Computed values

When (Si_WV_S) pair in suspended monolayer 2H-WS2 is calculated with HSE (remark: such values missed their lab check), the transition level above valence band (-1/-2) is 2.72 eV, the transition level below conduction band (-1/-2) is -0.36 eV and the transition level relative to the vacuum level (-1/-2) is -3.40 eV.

When a Ta–Sn defect pair (Ta_Hf–Sn_Hf) in monoclinic hafnia (overall spin moment 0 μB when the defect charge is +1, 1 μB when it is 0, metastable arrangement when it is 0) is calculated with r²SCAN (remark: one charge is never the lowest (negative U); this method missed its lab check), the transition level above valence band (+1/0) is 3.77 eV and the transition level below conduction band (+1/0) is 0.82 eV.

When a single Nb atom adsorbed on a suspended 2H-WSe2 monolayer is calculated with HSE (remark: the same atoms are lower as another defect; a charge is only barely stable; such values missed their lab check), the transition level above valence band (0/-1) is 2.00 eV, the transition level below conduction band (0/-1) is 0.08 eV and the transition level relative to the vacuum level (0/-1) is -3.48 eV.

We ran PBEsol on r2SCAN geometries on one excess Ge atom in amorphous carbon hydrogenated to 36 at.% H (cell average, taking the minimum-energy configuration from each cell) (remark: not checked against measurements; the glass is a bond-switching model; charge or spin leaves the guest in some cells; inside a band) and found that its transition level above valence band (+1/0) is -0.38 eV.